Simulation summary

With MEAM (force field), we obtain for PtCu3 (space group Pm-3m) (+3% uniaxial strain along [110]) a strain energy Es of 4.093 meV/atom and a stress along the uniaxial loading direction (positive for tension) of 3.225 GPa. With revTPSS, we obtain for A15 Ti₃Ir (+1.5% [110] uniaxial strain) (remark: doubtful: the cells may differ in a second way, such as a distortion that only some of them made, so their differences needn't come from the stated change) an average DOS within approximately ±0.2 eV of the Fermi level of 1.210 states/eV per atom. With GGA-PBEsol, we obtain for LuInO₃ (space group R3c) (constrained to the LuBiO₃ lattice) a bulk modulus of 83 GPa. With PET-OMat-S (machine-learned potential), we obtain for LiNbPtZn (space group F4̄3m) (remark: without LO-TO splitting) a maximum zone-center phonon frequency (no LO-TO splitting) of 399 1/cm. With r²SCAN, we obtain for CrRu₃ (space group Pm3̄m) (+1.6% [001] uniaxial strain) a D_calc of 11.18 g/cm^3, a mean NN distance of 2.633 Å, a min. Ru–1NN distance of 2.633 Å, a first-shell Ru bond distance (max.) of 2.662 Å and a mean transverse strain ε_trans of -0.545 %. Calculations on ZrPt₅Co₂ (space group I4/mmm) (↑↓↑↓ spin stacking of (001) planes) with HSE12s yield a theoretical electronic band gap of 0.0 eV. With r²SCAN, we obtain for CrV₂MoN₄ (space group P3̄m1) (P3̄m1 ordering, 9% unlike pairs) an average DOS within approximately ±0.4 eV of the Fermi level of 0.461 states/eV per atom and a configurational energy relative to the ordered P3m1 structure containing 9% unlike pairs of -0.940 meV/atom. Calculations on SnPb2STe2 (space group Imm2) with PET-MAD-S 1.6 (machine-learned potential) yield a lowest Γ-point phonon frequency excluding acoustic modes (imaginary reported as negative) of -78.05 1/cm. With r²SCAN, we obtain for NaLi₂Rh₃S₆ (space group R3̄) (+1.6% [0001] uniaxial strain) a mean atomic volume of 17 A^3/atom. With WC, we obtain for LiHg₂GaSe₄ (space group I4̄) a mh* (harmonic average over directions) of 0.234 m₀, a G_VRH of 13.41 GPa, a polycrystalline Young's modulus (Hill) of 36.64 GPa, an elastic modulus C11 of 55.86 GPa and an elastic modulus C12 of 41.73 GPa. With optB86b-vdW, we obtain for Co₂PdGeSi₂ (space group P4/mmm) (pressurized to 12 GPa) a mean atomic volume of 12 A^3/atom. With SevenNet-l3i5 (machine-learned potential), we obtain for ordered Cd₀.₂Zn₀.₈Se₀.₂Te₀.₈ (space group Cm) (sheared by +1.2% between the [0001] and [11̄00] axes) a strain energy Es of 0.207 meV/atom and a tangential stress of 0.186 GPa. Calculations on YHfSb (space group P4/nmm) with PET-MAD-S 1.6 (machine-learned potential) yield a G_VRH of 37.00 GPa, a polycrystalline Young's modulus (Hill) of 95.70 GPa, an elastic modulus C11 of 101.8 GPa, an elastic modulus C12 of 73.63 GPa, an elastic modulus C13 of 46.92 GPa and an elastic modulus C33 of 158.5 GPa. Calculations on Sc₂InS (space group R3m) (sheared by +3.38% between the [0001] and [11̄00] axes) with MACE-MPA-0 (machine-learned potential) yield a strain energy Es of 3.499 meV/atom and a tangential stress of 1.580 GPa. With PBEsol+DMFT, we obtain for Zr₃NiO (space group Cmcm) (+2.25% equibiaxial strain in (010), other strain components zero) a largest local d moment surviving at long times in the paramagnet of 0.045 Bohr magnetons, a max. instantaneous d moment of 1.059 Bohr magnetons and a QP mass enhancement of 1.060. With WC, we obtain for TiPtNiHg (space group I4̄m2) a mean atomic volume of 15 A^3/atom. With WC, we obtain for Ti₂MoAl (space group P4/mmm) a mean atomic volume of 16 A^3/atom. Calculations on Cu₂Sc₃AlO₈ (space group R3̄m) with r²SCAN yield a formation energy from the elements of -2.7 eV/atom. Calculations on CsKS (space group Pnma) with GGA-PBEsol yield a mean atomic volume of 34 A^3/atom. With r2SCAN+SOC, we obtain for Cu₅Cd₂Al (space group I4/mmm) an average DOS within approximately ±0.2 eV of the Fermi level of 0.230 states/eV per atom. With PET-MAD-S 1.6 (machine-learned potential), we obtain for TaNbN2 (space group Imm2) a lowest Γ-point phonon frequency excluding acoustic modes (imaginary reported as negative) of 210.9 1/cm. Calculations on TiVS2 (space group P-31m) with SCAN (remark: doubtful: it includes the strain energy of another functional's geometry) yield a formation energy from the elements of -1.3 eV/atom. With GGA-PBEsol, we obtain for Pd10AlGaAs2 (space group I4/mmm) a mean atomic volume of 15 A^3/atom. With GGA-PBEsol, we obtain for MnRu₈Pt₂Pd (space group Amm2) (remark: not the ground state) a magnetic moment of 0.2 μB/atom. Calculations on MoSe₃ (space group P6₃22) with GGA-PBEsol yield an average DOS within approximately ±0.2 eV of the Fermi level of 0.785 states/eV per atom. Calculations on CaHgSn (space group P6₃/mmc) with r²SCAN (remark: doubtful: it relaxed to a cell whose proportions differ from the given one's by over 8%) yield a mean atomic volume of 27 A^3/atom. With r²SCAN, we obtain for KBrF₆ (space group R3̄m) a mean atomic volume of 16 A^3/atom. Calculations on Zn₃Cu₂O₅ (space group Immm) with GGA-PBEsol yield an average DOS within approximately ±0.2 eV of the Fermi level of 0.235 states/eV per atom. With r2SCAN+D3(BJ), we obtain for CaS2 (space group P-3m1) a theoretical electronic band gap of 0.0 eV. Calculations on ordered Ga₀.₆Al₀.₄P₀.₈Sb₀.₂ (space group R3m) (biaxial ε∥ = -2.25%, (112̄0) plane) with r²SCAN yield a lattice parameter along the a axis of 3.903 Å, a cell parameter along the c axis of 47.43 Å, a D_calc of 3.980 g/cm^3, a mean NN distance of 2.351 Å, a min. Ga–1NN distance of 2.317 Å and a first-shell Ga bond distance (max.) of 2.595 Å. Calculations on Co₅SnAs₂ (space group Immm) with r2SCAN+rVV10 yield a theoretical electronic band gap of 0.0 eV. Calculations on CaGdSeS (space group P4mm) with r²SCAN (remark: not the ground state) yield an elastic modulus C13 of 19.32 GPa, an elastic modulus C33 of 174.2 GPa, an elastic modulus C44 of 33.22 GPa, a largest on-site spin moment of 7.058 Bohr magnetons, a Hill-averaged Poisson ratio of 0.234 and a polycrystalline longitudinal sound velocity of 4.949 km s⁻¹.